Calculations on hafnium molybdenum silicide (HfMoSi) in F-43m with r²SCAN, from the optical spectrum yield a Drude plasma frequency of 2.82 eV. Calculations on the Li-Ni-Sn compound Li2NiSn2 in I41/amd with DFT (r2SCAN) yield a red-green coordinate a* minus yellow-blue coordinate b* of 1. Calculations on CaMoTeO6 in P-421m (compare: mixture) with LDA against the same mixture yield an energy above the competing phase assemblage in the local-density approximation of 55 meV per atom. With DFT (r2SCAN), we obtain for yttrium zirconium oxide (Y2Zr3O9) in P-1 a net magnetic moment μ of 0.00 μB/atom. Calculations on the Mg-Zn-Ga compound MgZnGa in P63mc with DFT (r2SCAN) yield a volume of 17.5 Å^3/atom. Calculations on sodium lutetium telluride (NaLuTe2) in R-3m with r²SCAN+rVV10 yield a net magnetic moment μ of 0.00 μB/atom. Calculations on TaIBr2F6 in C2 with hybrid DFT (HSE06) yield a calculated electronic band gap of 3.11 eV. With DFT (r2SCAN), we obtain for SrAlSiH in P3m1 (temperature: 600, doping: 20) a conductivity effective mass at an electron concentration of 10²⁰ cm⁻³ and 600 K of 0.36 mₑ, an n-type Fermi surface complexity factor Nv*K* at 10²⁰ cm⁻³ and 600 K of 6.7, a maximum n-type power factor along the best axis at 600 K (τ = 10 fs) of 58.9 μW/(cm K²), a hole conductivity effective mass m*c (p = 10²⁰ cm⁻³, T = 600 K) of 0.71 mₑ, a complexity factor (p-type, 10²⁰ carriers/cm³, 600 K) of 1.4 and a p-type PF_max (best axis, 600 K, τ = 10 fs) of 31.6 μW/(cm K²). With r²SCAN, for the best-conducting or the mean polarisation, we obtain for lithium hydride (Li4H3) in R3m an interband onset energy (interband ε₂ = 1, best-conducting or average polarisation) of 4.43 eV and a lowest plasmon energy (best-conducting or mean polarization) of 1.98 eV. With DFT-PBEsol, we obtain for Dy2ZrS4 in Cmmm (wavelength: 555, thickness: 200) a minimum plasma energy over polarizations of 3.58 eV, a median-to-maximum ratio of the plasma frequencies along the three principal axes of 0.74, a transparency bandwidth above the lowest plasmon energy of 0.00 eV, a 555 nm reflectivity of 17 %, a −Re(ε)/Im(ε) at a wavelength of 555 nm of 0.00 and a perceptual lightness L* of 50. Calculations on ThZr(CN2)N2 in P-3m1 with hybrid DFT (HSE06) yield a calculated electronic band gap of 2.99 eV. Calculations on strontium mercury titanium oxide (SrHgTi2O6) in Pmc21 with DFT (r2SCAN) (remark: without LO-TO splitting) yield a highest phonon wavenumber at q = 0 (without LO–TO splitting) of 799 cm-1.